DFT results

Crystal, Space group, System, Functional, Remark, Result
amorphous InGaO_x (In/Ga = 2/1), -, "O atom (bonded to 1 In and 2 Ga; 2.77 Å from the defect) at interstitial H (charge -1; as a hydroxyl; nearest metals Ga at 2.5 Å, In at 2.6 Å, In at 2.7 Å, Ga at 2.8 Å and In at 3.5 Å)", HSE06 on r2SCAN geometries, "such values missed their lab check; a learned potential made the glass; it may ionize in a larger cell; metals trap two of the electrons, and in HSE06 such forms are almost never as stable as charge +1; the sign means little, as η is near 1", ¹⁷O C_Q 3.58 MHz
GaN, -, "vacancy on the gallium sublattice complexed with a scandium-for-gallium substitution, charge 0, spin 3/2, about Cs symmetry, nucleus: Sc with 4 N at 1.99 to 2.11 Å, part of the defect, 4.63 Å from the atom with the most spin", r2SCAN on HSE06 geometries, -, site spin magnetisation (Voronoi-cell integration) -0.001 electrons
m-HfO2, -, "tantalum-for-hafnium substitution complexed with a nitrogen-for-oxygen substitution, on O bonded to 4 Hf at 2.20 Å on average, magnetization 1 μB per cell at charge +1 and 0 μB per cell at charge 0, not the lowest-energy form at charge +1", HSE06 + one-dimensional multiphonon theory, "one charge is never the lowest (negative U); the host also self-traps holes; from an extrapolated curve; other routes probably dominate; such values missed their lab check badly, and real capture can be far faster", "direct multiphonon hole capture cross-section at 300 K, charge state 0 5.8e-18 cm²; direct multiphonon hole capture cross-section at 150 K, charge state 0 9.1e-18 cm²; direct multiphonon hole capture cross-section at 450 K, charge state 0 4.2e-18 cm²; hole trapping coefficient at 300 K via direct multiphonon emission, trap charge state 0 prior to capture 3.8e-11 cm³/s; activation energy of the hole capture cross section near 300 K for charge state 0 -0.02 eV"
bare TiO2 rutile (110) surface, -, "surface O atom (bonded to 2 Ti, and to Si of the adsorbate; 0.1 Å above the adsorbate-free surface's top heavy atom) beside reacted SiMe3Cl (split into C3H9Si (on O) and Cl (on Ti)), surface coverage 0.87 nm⁻²", HSE06 ΔSCF on r2SCAN+rVV10 geometries, "its lab check passed, but had no case like this; other products may be lower", "O 1s BE (vs. E_vac of the adsorbate-free surface, one-point calibration to experiment) 536.49 eV; O 1s binding energy shift relative to the substrate peak 0.34 eV"
bare Ir(111) slab, -, "Co atom (bonded to 4 C, and to Ir of the surface) of intact adsorbed dicobalt hexacarbonyl tert-butylacetylene, surface coverage 0.63 nm⁻²", PBEsol ΔSCF on r2SCAN+rVV10 geometries, "not checked against measurements; partly dissociated, with a bond stretched by over 18%; at best metastable, as a reacted form is lower; less sure for a transition metal in a compound", "core-level Co 2p3/2 binding-energy shift (relative to Co bonded to 5 C and Co in gaseous CCTBA, after adding the adsorbate-free surface's work function) -2.41 eV"
Si2N2O, Cmc21, "fluorine-for-oxygen substitution complexed with an aluminum-for-silicon substitution, charge -1, spin 1/2, about C1 symmetry, nucleus: N with 2 Si at 1.69 to 1.70 Å and 1 Al at 1.87 Å, 3.72 Å from the atom with the most spin", r2SCAN on HSE06 geometries, this charge is never the stable one; in a test radical the isotropic part was over 25% off the all-electron value, isotropic hyperfine parameter A_iso of ¹⁴N 19.4 MHz; axial part b of the ¹⁴N hyperfine interaction (A∥ = a_iso + 2b) 1.66 MHz
aqueous oxidation of the Si-As bond of SiH2(OH)-AsH2 (a cluster model of arsenic-doped silicon) by H2O2 with HF, -, "extra explicit H2O: 3, etchant: 1 M and preassociated, oxidation: multistep", ωB97M-V/C-PCM//B3LYP-D4, "this method missed its lab check; no saddle was found, so a constrained structure stands in for it; in ωB97M-V/SMD it lies below a neighboring minimum, so is no barrier from that side", "Gibbs energy of activation for TS1 measured from the separated reactants (Si-O formation and H transfer, 25 °C) 77.5 kJ/mol"
atomic fluorine on Pt(111), -, "F coverage 4.2 atoms/nm² (2 per cell), most weakly bound adatom at its most stable site, the rest staying adsorbed", rev-vdW-DF2, -, "lowest of the three vibrational frequencies of F (host atoms fixed) 69 cm^-1; middle of three vibrational eigenfrequencies with only the F atom free to move 89 cm^-1; F vibrational frequency (highest of three modes, frozen lattice) 501 cm^-1"
amorphous GaZnO_x (Ga/Zn = 1/1), -, hydroxyl's O at interstitial H (charge +1), r2SCAN with half a core hole, such values missed their lab check; a learned potential made the glass; some sites include a lasting rearrangement of the glass, "mean O K-edge centroid energy for O bonded to 2 Ga (6 sites, 528–548 eV window, 1 eV broadening, calibrated against the experimental ZnO peak) 540.53 eV; O K-edge XAS centroid (528–548 eV, 1 eV broadening, calibrated to the measured ZnO peak), averaged over the 12 sites bonded to 1 Ga and 1 Zn 540.33 eV; O K-edge XAS centroid (528–548 eV, 1 eV broadening, calibrated to the measured ZnO peak), averaged over the 9 sites bonded to 1 Ga and 2 Zn 540.30 eV; mean O K-edge centroid energy for O bonded to 3 Zn (5 sites, 528–548 eV window, 1 eV broadening, calibrated against the experimental ZnO peak) 539.99 eV; O K-edge onset shift relative to the same atom without the defect, averaged over 32 sites 1.92 eV; edge-onset shift ΔE in the O K-edge absorption spectrum versus the same atom in the defect-free host, lowest of 32 sites 1.08 eV"
bixbyite Y2O3, -, "germanium-for-yttrium substitution, Y site type: 6 × O at mean 2.28 Å, spin polarization 1 μB at q = -2 and 0 μB at q = -3", HISS, the host also self-traps holes; such values missed their lab check, classical (Franck-Condon) emission energy for radiative hole capture at charge -3 5.02 eV
[Cu(C10H13N2O8)(H2O)]2- (solvent: water), -, "tetrahedral, singlet, ligand bound by 1 amine N and 2 carboxyl O, protonated at amine N; ligand, in any protonation state: ethylenediaminetetraacetate", ωB97M-V/SMD//B3LYP-D4 with 12 explicit outer waters, -, Σq_IAO(outer H2O) -0.64 e
SiCl2OC(CH3)(CHC(CH3)(O)) adsorbed on Sc/Si-terminated ScSi(010) (axes c < a < b), -, -, optB88-vdW//rev-vdW-DF2, the same calculation in rev-vdW-DF2 missed its lab check, "E_f vs. CH4(g), H2O(g), SiH4(g), HCl(g) and H2(g) -1.13 eV"